First-principles data

[PET-OMat-S (machine-learned potential)] Fe3Ir2Ni5 (space group P3m1), [0001] axis strained uniaxially by -1.5%: ΔE vs. the undeformed cell = 2.409 meV atom⁻¹, uniaxial stress (tension positive) = -4.220 GPa
[r2SCAN+D3(BJ)] C13H10N4O5 (space group C2), -1.5% biaxial strain in the (010) plane: ΔE vs. the undeformed cell = 0.533 meV atom⁻¹, average in-plane stress (tensile positive) = -0.614 GPa
[r2SCAN] In7PAs4Sb2 (space group R3m), +4.5% isotropic strain within the (10-10) plane: ΔE vs. the undeformed cell = 35.15 meV atom⁻¹, average in-plane stress (tensile positive) = 4.032 GPa
[r2SCAN] Sr5CaO6 (space group C2/m), -2% isotropic strain within the (010) plane: ΔE vs. the undeformed cell = 8.965 meV atom⁻¹, average in-plane stress (tensile positive) = -4.214 GPa
[r2SCAN] CaB4O7 (space group Cmcm), +3.6% biaxial (001) strain at constant perpendicular cell length: ΔE vs. the undeformed cell = 27.50 meV atom⁻¹, average in-plane stress (tensile positive) = 12.80 GPa
[SevenNet-0 (machine-learned potential)] Zn3CuS4 (space group P-43m), [111] axis strained uniaxially by +1%: ΔE vs. the undeformed cell = 0.597 meV atom⁻¹, uniaxial stress (tension positive) = 0.975 GPa
[PET-OMat-S (machine-learned potential)] HfSi5N8 (space group I-4), +2% isotropic strain within the (001) plane: ΔE vs. the undeformed cell = 7.509 meV atom⁻¹, average in-plane stress (tensile positive) = 5.658 GPa
[PET-OMat-S (machine-learned potential)] La2Zr2O7 (space group Fd-3m), +2.4% isotropic strain within the (111) plane: ΔE vs. the undeformed cell = 14.42 meV atom⁻¹, average in-plane stress (tensile positive) = 6.346 GPa
[vdW-DF2] Ca2HfTiO6 (space group I4/m), +2.4% uniaxial strain along [100], other dimensions held: ΔE vs. the undeformed cell = 5.077 meV atom⁻¹, uniaxial stress (tension positive) = 5.503 GPa
[PET-MAD-S 1.6 (machine-learned potential)] K4OBr2 (space group I4/mmm), [110] axis strained uniaxially by +1%: ΔE vs. the undeformed cell = 0.168 meV atom⁻¹, uniaxial stress (tension positive) = 0.190 GPa
[AM05] stannite-type Cu2CdSnSe4, +2.25% shear, axes [100] and [001]: ΔE vs. the undeformed cell = 1.153 meV atom⁻¹, stress in shear = 0.649 GPa
[r2SCAN] CuInSn2O6 (space group R3), [11-20] axis strained uniaxially by -1%: ΔE vs. the undeformed cell = 0.783 meV atom⁻¹, uniaxial stress (tension positive) = -1.908 GPa